r2SCAN on r2SCAN+rVV10 geometries predicts that a W atom (bonded to 6 C) of intact adsorbed W(CO)6 on fluorinated m-HfO₂(1̄11) at a coverage of 18.3 F atoms nm⁻² (0.76 nm⁻² coverage) (remark: the surface is metastable, as it has a lower form; a bond of the surface opens) has a Bader charge on W in the ground state of 1.58 e, a Bader charge on core-ionised W, counting the hole's positive charge of 1.32 e and a ΔN_Bader of the adsorbate (core-hole state minus ground state, overestimates charge transfer) of 0.06.
r2SCAN meta-GGA predicts that an added W atom in TiC in Fm3̄m (in a Ti site, the original Ti pushed off it) has a Bader charge on W of 1.89 e, a μ(W) of 0 Bohr magnetons, a trace of the relaxation volume tensor of 22.7 Å^3 and a shortest W-C interatomic distance of 2.09 Å.
r2SCAN meta-GGA predicts that interstitial W in amorphous HfO₂ (+5 charge state, average over supercells) (remark: a learned potential made the glass; a saddle is unconfirmed) has a Bader charge of W at the highest-energy point of the migration path of 2.64 e, a saddle-point net spin moment for migration of 1 Bohr magnetons, a shortest interatomic distance to W at the migration transition state of 1.81 Å and a distortion energy of the amorphous matrix at the saddle point for migration of 16.70 eV.
r2SCAN meta-GGA predicts that a W atom (bonded to 1 H at 1.87 Å, 2 O at 2.03 to 2.08 Å and 6 W at 2.72 to 3.27 Å; bonded to the added H; in the electrode's outer plane that the polarization points away from) at interstitial H (0.9 Å outside the electrode's outer plane that the polarization points away from) in a stack of orthorhombic Hf₀.₅Zr₀.₅O₂ film between (001)-oriented tungsten electrodes, with 6.0 extra oxygen atoms per square nanometer (remark: one small model of the interface; the stack has a lower, rebuilt form) has a Bader charge on W in the ground state of 0.96 e.
r2SCAN on r2SCAN+rVV10 geometries predicts that a W atom (in C10H24N3W; bonded to 3 N, and to 3 O of the surface) of the adsorbed product of the step O-H* + W(NtBu)2(NMe2)2 → O-W(NtBu)2(NMe2)* + HNMe2 on hydroxylated α-Al2O3(0001), with 15.3 bridging OH per nm² (coverage 0.73 per nm²) (remark: the product may have lower forms) has a Bader charge on W in the ground state of 2.60 e, a Bader charge on core-ionised W, counting the hole's positive charge of 2.37 e and a ΔN_Bader of the adsorbate (core-hole state minus ground state, overestimates charge transfer) of 0.28.
r2SCAN on r2SCAN+rVV10 geometries predicts that a surface W atom (bonded to 10 W, and to Cl of the adsorbate; level with the adsorbate-free surface's top heavy atom; one of 2 alike) beside reacted SiCl2 (split into ClSi (on W) and Cl (on W)) on adsorbate-free W(110) (0.88 nm⁻² coverage) (remark: other products may be lower) has a Bader charge on W in the ground state of 0.14 e, a Bader charge on core-ionised W, counting the hole's positive charge of -0.43 e and an initial-state W 4f7/2 CLS range over like atoms (max − min) of 0.07 eV.
r2SCAN meta-GGA gives C on O's site next to W on In's site in bixbyite In2O3 in Ia-3 (charge +1, on the In site with 6 O at 2.13 to 2.23 Å, atom: W with 1 C at 1.82 Å and 5 O at 1.94 to 2.39 Å, part of the defect) a ground-state Bader charge of W of 2.53 e.